Q: What does r2SCAN+rVV10 give for Mg ad-cluster of 3 atoms on Co(0001) (lowest total energy among the structures sampled, no cluster-surface reaction) (remark: this method missed its lab check)?
A: The binding energy per atom against isolated adatoms (positive if bound) is -0.07 eV, the energy to detach one atom as an isolated adatom is -0.10 eV, the energy per atom relative to the bulk metal is -0.46 eV and the binding energy per atom against free atoms (positive if bound) is 2.27 eV.